DFT results

Within DFT-PBEsol, orthorhombic KAg₃ZrSe₂S₂ [Cmm2, no. 35] is found to have a hole effective mass (harmonic mean over directions) of 0.750 m_0, a highest phonon frequency at q = 0 for the cell used in the calculation of 394.4 cm-1 and an excess enthalpy over a mechanical mixture of P-43m KAg₃ZrSe₄ and P-43m KAg₃ZrS₄ of -10.55 meV per atom.
Within MS-B86bl, tetragonal MnCoPd₂Ni₈ intermetallic [I4mm, no. 107] is found to have a magnetization M of 0.97 μB per atom.
Within DFT-HSE06, a neutral Si-on-Sn antisite defect (Si_Sn) (site 3 of 5) in triclinic Si₇Ge₂Sn₅ [P1, no. 1] (42-atom host supercell) is found to have a calculated largest eigenvalue gap in the neighborhood of the Fermi level of 0.453 eV and a calculated HOMO-LUMO gap of 0.453 eV.
Within DFT-HSE06, tetragonal ordered ScAs₀.₁₂₅P₀.₃₇₅Sb₀.₅ [I4/mmm, no. 139] is found to have a DOS within ~0.4 eV of EF of 0.100 states/eV per atom and an excess enthalpy over a mechanical mixture of P4/mmm Sc₂AsSb and P4/mmm Sc₂PSb of -0.381 meV per atom.
Within DFT-PBEsol, a neutral Ga-on-Al antisite (site 1 of 2) in Ga2Al2B3P7 [Cm] (42-atom cell, from the pure elements) is found to have an energy of formation of 0.26 eV.
orthorhombic YSc₂PtGa₃Ge₂ [Amm2, no. 38] was studied in DFT-PBEsol, where its bulk elastic modulus equals 100 GPa.
tetragonal BaCaLa intermetallic [P4/nmm, no. 129] was studied in PET-OMat-S (machine-learned potential), where its Hill-averaged shear modulus GH equals 8.04 GPa, its Young's modulus E in the Hill approximation equals 20.45 GPa, its c11 equals 31.74 GPa, its c12 equals 0.95 GPa, its c13 equals 12.01 GPa and its c33 equals 21.41 GPa.
Within r²SCAN+D3(BJ)-ATM, the neutral K self-interstitial (Kᵢ) in rhombohedral rubidium potassium copper arsenide Rb₂KCu₃As₂ [R-3m, no. 166] (32-atom host supercell) is found to have a calculated largest eigenvalue gap in the neighborhood of the Fermi level of 1.058 eV and a calculated HOMO-LUMO gap of 0.000 eV.
tetragonal ordered PbS₀.₂₅Se₀.₅Te₀.₂₅ [P4/mmm, no. 123] was studied in DFT-PBEsol (remark: without LO-TO splitting), where its highest phonon wavenumber at q = 0 (without LO–TO splitting) equals 182 cm-1.
Fe at the Pt position (Fe_Pt) in monoclinic hafnium platinum germanide Hf₂PtGe₂ [C2/m, no. 12] (x_Fe = 16.7%) was studied in MS-PBEl, where its DOS within ~0.4 eV of EF equals 0.410 states/eV per atom.
Within r²SCAN+D3(BJ), orthorhombic CaO₄Cl₂ [Ccce, no. 68] is found to have an average electron effective mass of 0.75 m_0.
Within PET-OMat-S (machine-learned potential), a neutral Ti-on-Ru antisite defect (Ti_Ru) in rhombohedral titanium ruthenium oxide TiRuO₃ [R-3, no. 148] (pure-element reservoirs, 40-atom supercell) is found to have an energy of formation of -5.35 eV.
the trigonal magnesium yttrium nickel silicide MgYNi₂Si₂ (10-10) surface [P-3m1, no. 164] (13.9-Å-thick slab) was studied in r²SCAN+rVV10, where its calculated E_gap equals 0.00 eV.
Within DFT-r2SCAN, orthorhombic scandium telluride Sc₇Te [Cmcm, no. 63] is found to have an a-axis length of 3.616 Å, a lattice constant b of 11.56 Å and a length of lattice vector c of 18.67 Å.
Within DFT-r2SCAN, W at the Zr position (W_Zr) (site 3 of 5) in tetragonal ScZr₁₂Zn₃ intermetallic [P4/mmm, no. 123] (1-in-24 replacement) is found to have an a-axis length of 4.407 Å, a length of lattice vector c of 17.26 Å, an average nearest-neighbor distance at the 12-coordinate dopant site of 2.998 Å and an atomic volume change ΔΩ/Ω0 of -1.155 %.
Within DFT-PBEsol, the trigonal Y₂SSeH₂ (11-20) surface [P-3m1, no. 164] (5.6-Å-thick slab) is found to have a CBM depth below vacuum of 3.15 eV.
A (110) slab of cubic SrCaSn intermetallic [F-43m, no. 216] (16.3-Å-thick slab) was studied in PET-OMAD-S (machine-learned potential), where its specific surface energy equals 0.55 J/m^2.
tetragonal magnesium yttrium germanide MgYGe [I4/mmm, no. 139] was studied in PET-OMAD-S (machine-learned potential) (remark: without LO-TO splitting), where its highest phonon wavenumber at q = 0 (without LO–TO splitting) equals 287 cm-1.
A neutral B vacancy defect (Vac_B) (site 3 of 3) in orthorhombic plutonium osmium boride PuOsB₄ [Cmmm, no. 65] (pure-element reservoirs, 24-atom supercell) was studied in DFT (LDA) (remark: not the ground state; doubtful: it includes the strain energy of another functional's geometry), where its energy of formation equals 1.62 eV.
MgCd5S6 [P3m1] was studied in DFT-r2SCAN, where its a-axis length equals 4.140 Å and its length of lattice vector c equals 20.17 Å.
A neutral N vacancy defect (Vac_N) (site 2 of 2) in tetragonal Ti₃CN₂ [P4/nmm, no. 129] (pure-element reservoirs, 48-atom supercell) was studied in DFT-HSE06 (remark: doubtful: it includes the strain energy of another functional's geometry), where its energy of formation equals 2.72 eV.
Within DFT-PBEsol, the (110) surface of AgAl3 [P4/nmm] (4.1 Å film) is found to have a DOS within ~0.2 eV of EF of 0.464 states/eV per atom.
Within DFT-r2SCAN, orthorhombic magnesium nickel arsenide MgNi₂As [Cmcm, no. 63] is found to have an average volume per atom of 13.8 A^3/atom.
Ti2Cr2AlGa11 [Fmm2] was studied in DFT-r2SCAN, where its magnetization M equals 0.29 μB per atom.